| formula | system | method | remark | electron affinity [eV] |
|---|---|---|---|---|
| ordered PbS$_{0.5}$Se$_{0.5}$ | sheet, ΔL/L$_{0}$ = +2% along the in-plane direction orthogonal to a shortest lattice vector, other dimensions clamped | PBEsol | doubtful | 3.18 |
| Sb$_{2}$Se$_{2}$Te | sheet, +3% in-plane biaxial strain | PBEsol | doubtful | 5.25 |
| Al$_{4}$N$_{3}$Cl$_{3}$ | sheet, same cell size and shape as Ga$_{4}$N$_{3}$Cl$_{3}$ | PBE | doubtful | 3.99 |
| HfS$_{2}$ | sheet, uniaxial strain of +1% parallel to the shortest primitive vector | LDA | - | 5.54 |
| GaCl$_{3}$ | sheet | WC | - | 3.93 |
| SnSb2Te4 | sheet | vdW-DF | - | 4.35 |
| SnSSe | sheet | PBE | doubtful | 5.67 |
| GeP | sheet | PBEsol | - | 4.04 |